| Crystal | Symmetry | Case | Theory | Remark | Result |
|---|---|---|---|---|---|
| Zn4GeSiO8 | I-4, No. 82 | +4.5% strain applied along the [100] axis | HSE06@PBE | - | computed direct gap Eg,dir 4.273 eV |
| Y2Ba3O5F2 | I4/mmm, No. 139 | - | LAK | - | volume per atom 18.5 Å³/atom |
| Al3Cu3Co | Imm2, No. 44 | +2.25% (100) biaxial strain, out-of-plane dimension fixed | PBEsol | - | average DOS within approximately ±0.2 eV of the Fermi level 0.401 states/eV per atom; E_strain 10.37 meV atom⁻¹ |
| Sn3MgO4 | P4mm, No. 99 | - | rev-vdW-DF2 | - | me* 0.49 m_0 |
| B2 ruthenium aluminide | Pm-3m, No. 221 | +2% strain applied along the [111] axis | PET-OMAD-S (machine-learned potential) | without LO-TO splitting | top zone-centre optical mode 322 cm^-1 |
| Sn2GeSeTe2 | P-3m1 | - | BLYP | - | computed energy gap 0.36 eV |
| NiPtCo2 | Pmmm, No. 47 | - | LDA | - | average DOS within approximately ±0.2 eV of the Fermi level 1.182 states/eV per atom; mean Fermi velocity ⟨vF⟩ 2.790 10⁵ m/s; spin polarization P close to the Fermi level -68.59 %; maximum spin magnetic moment on a single atom 1.711 Bohr magnetons |
| γ-SnCu3 | - | at p = 3 GPa | PBE | doubtful | average DOS within approximately ±0.2 eV of the Fermi level 0.210 states/eV per atom |